monoclinic SnGeSb<sub>4</sub>Te<sub>8</sub> (Cm, #8), 2D form, 1L; r²SCAN+rVV10 (remark: doubtful); EA: 4.4 eV
orthorhombic TaNb<sub>2</sub>MoAl<sub>12</sub> (Pmmm, #47), neutral Mo antisite on the Nb site (Mo<sub>Nb</sub>), cell size N<sub>atoms</sub> = 32; PBEsol; density of states within about 0.4 eV of the Fermi energy: 0.343 states/eV per atom
trigonal InGaP<sub>2</sub> (P3m1, #156), (11-20) facet, 10.0 Å thick film; r2SCAN; ionization potential: 5.5 eV
InAl2P3 (Imm2); PBE+D3(BJ); theoretical E<sub>g</sub>^dir: 1.693 eV
trigonal Zn<sub>3</sub>SSe<sub>2</sub> (P3m1, #156), neutral S vacancy (V<sub>S</sub>), cell size N<sub>atoms</sub> = 24; HSE06@PBE; theoretical largest E<sub>g</sub> near the Fermi energy: 1.745 eV; theoretical energy separation between the highest filled and lowest empty states: 1.745 eV
rhombohedral BiSbTe<sub>3</sub> (R3m, #160), 2D form, 3-layer-thick film; vdW-DF (remark: doubtful); ionization potential: 4.8 eV
tetragonal YScN<sub>2</sub> (P4/mmm, #123); PBE; E<sub>form</sub>: -1.7 eV/atom
Pb3SSeTe (Imm2); PBE; E<sub>form</sub>: -0.5 eV/atom
rhombohedral Mg<sub>2</sub>SnSiO<sub>6</sub> (R3, #146); PBEsol; modulus of rigidity (Hill average): 96.82 GPa; aggregate Young's modulus Y (VRH): 243.6 GPa; maximum zone-centre phonon frequency ω<sub>max</sub> of the modelled cell: 692.2 cm-1; ΔE<sub>mix</sub> vs. R-3 MgSiO<sub>3</sub> and R-3 MgSnO<sub>3</sub>: 32.40 meV atom⁻¹; Poisson's ratio (Voigt–Reuss–Hill average): 0.258; speed of sound (longitudinal, polycrystalline): 7.833 km s⁻¹
trigonal InGa<sub>3</sub>Te<sub>2</sub>S<sub>2</sub> (P3m1, #156), neutral S antisite on the Te site (S<sub>Te</sub>) (site 1 of 2), pure-element reservoirs, 32-atom supercell; PBE+D4 (remark: doubtful: it includes the strain energy of another functional's geometry); formation enthalpy: -0.9 eV
Y2ScAlO6 (R-3), (11-20) surface, 5.5 Å film; MACE-MPA-0 (machine-learned potential); surface formation energy: 0.9 J/m2
monoclinic In<sub>4</sub>AlGaAs<sub>2</sub>Sb<sub>4</sub> (Cm, #8); PET-OMat-S (machine-learned potential); K<sub>0</sub>: 43 GPa
Pb3GeSn2 (Imm2); PBEsol+D3(BJ); density of states within about 0.2 eV of the Fermi energy: 0.185 states/eV per atom
dhcp Al (P63/mmc), neutral Al vacancy (site 1 of 2), 48-atom cell, from the pure elements; PBEsol (remark: doubtful); formation enthalpy: 0.6 eV
monoclinic Sn<sub>2</sub>Te<sub>3</sub>Se (Cm, #8); PW91; density of states within about 0.4 eV of the Fermi energy: 0.503 states/eV per atom
tetragonal RbAlF<sub>4</sub> (P4/mbm, #127); PBEsol; theoretical band gap: 7.0 eV
hexagonal HfZrC<sub>2</sub> (P-6m2, #187), (11-20) facet, 10.0 Å thick film; LDA; workfunction: 3.8 eV
FeCoPd (I4mm); PBEsol; cell length a: 2.691 angstrom; c: 10.26 angstrom; density ρ: 9.886 g/cm³; mean NN distance: 2.480 angstrom; shortest interatomic contact: 2.404 angstrom
Co2Al5 (P63/mmc), neutral Al vacancy (next to 6 Al and 6 Co), 28-atom cell, Al-rich; AM05 (remark: doubtful: it includes the strain energy of another functional's geometry); formation enthalpy: 2.6 eV
orthorhombic SiO<sub>2</sub> (Imma, #74), neutral O vacancy (V<sub>O</sub>) (site 2 of 3), cell size N<sub>atoms</sub> = 36; PBE; theoretical largest E<sub>g</sub> near the Fermi energy: 5.250 eV; theoretical energy separation between the highest filled and lowest empty states: 5.250 eV [experiment: undoped SiO2 (amorphous, fused silica): band gap = 9.0 eV (298 K)]
monoclinic W<sub>2</sub>GeSi<sub>3</sub> (P2/m, #10), substitutional Sb on the Ge site (Sb<sub>Ge</sub>), 1/4 substitution; LAK; density of states within about 0.4 eV of the Fermi energy: 0.158 states/eV per atom
cubic Al<sub>3</sub>GaAs<sub>4</sub> (P-43m, #215), substitutional Zn on the Ga site (Zn<sub>Ga</sub>), 1/4 substitution; PBE+D3(BJ) (remark: doubtful: it includes the strain energy of another functional's geometry); energy of substitution: 0.9 eV
perovskite NaSbO<sub>3</sub>; PBE; theoretical band gap: 1.3 eV [experiment: NaSbO3 (ilmenite, R-3): band gap = 3.6 eV]
rhombohedral SrAg<sub>4</sub>AsSb (R3m, #160), substitutional Ge on the As site (Ge<sub>As</sub>), 1/4 substitution; LDA (remark: doubtful: it includes the strain energy of another functional's geometry); energy of substitution: 0.5 eV